DFT results

r2SCAN predicts that C substituting for N in Fe3PtN (R-3m) (1 in 7) has a substitution energy E_sub of 0.93 eV.
rev-vdW-DF2 gives Pd at the Si position (PdSi) in FeSi-type ruthenium monosilicide (1 of 16 replaced) (remark: doubtful: it includes the strain energy of another functional's geometry) a substitution energy E_sub of 2.70 eV.
PBEsol gives Cd at the Sb position (CdSb) in Zr4Bi2Sb (I-42d, tetragonal) (1 of 4 replaced) a substitution energy E_sub of 1.65 eV.
r2SCAN+D3(BJ)-ATM predicts that La substituting for Y (8-fold site) in Y3TaO7 (Cmcm) (1 in 12) (remark: doubtful: it includes the strain energy of another functional's geometry) has a substitution energy E_sub of -0.09 eV.
HSE06 gives Au at the Ag position (AuAg) in Ti2AgAl3 (C2/m, monoclinic) (1 of 6 replaced) a substitution energy E_sub of -0.89 eV.
r2SCAN predicts that Tl substituting for Ga in La4Ga2Al (R-3m) (1 in 8) has a substitution energy E_sub of 0.23 eV.
rVV10 predicts that As at the Se position (AsSe) in ordered MoSe0.5Te1.5 (P2/m, monoclinic) (1 of 4 replaced) (remark: doubtful) has a substitution energy E_sub of 1.17 eV.
PBEsol predicts that Sn substituting for Ga (site 2 of 2) in Ga2AlB2As5 (R3m) (1 in 6) has a substitution energy E_sub of 1.56 eV.
r2SCAN+SOC gives Au at the Hf position (AuHf) in Hf2Ge (I4/mcm, tetragonal) (1 of 16 replaced) (remark: doubtful: it includes the strain energy of another functional's geometry) a substitution energy E_sub of 2.10 eV.
r2SCAN+SOC predicts that Au at the Pd position (AuPd) in SrPd4Al8 (C2/m, monoclinic) (1 of 8 replaced) (remark: doubtful: it includes the strain energy of another functional's geometry) has a substitution energy E_sub of 0.80 eV.
HSE06 gives Ta at the Zr position (TaZr) (12-fold site) in Zr3Cu4Si4 (C2/m, monoclinic) (1 of 9 replaced) a substitution energy E_sub of 1.55 eV.
r2SCAN predicts that Ti at the La position (TiLa) in LaCN2F (Cmcm, orthorhombic) (1 of 6 replaced) has a substitution energy E_sub of 4.36 eV.
r2SCAN predicts that Cu substituting for Mn (next to 3 Mn, 12 Ni and 1 Sc) in ScMn3Ni8 (P3m1) (1 in 9) has a substitution energy E_sub of 0.76 eV.
r2SCAN+rVV10 gives Al substituting for Sn in In2SnTeO8 (Cmmm) (1 in 4) a substitution energy E_sub of -0.87 eV.
SG4 gives Sn at the Ta position (SnTa) in 2H-tantalum diselenide (1 of 8 replaced) (remark: doubtful: it includes the strain energy of another functional's geometry) a substitution energy E_sub of 3.25 eV.
LDA gives Mg at the Ba position (MgBa) in cubic BZO (1 of 8 replaced) (remark: doubtful: it includes the strain energy of another functional's geometry) a substitution energy E_sub of 2.51 eV.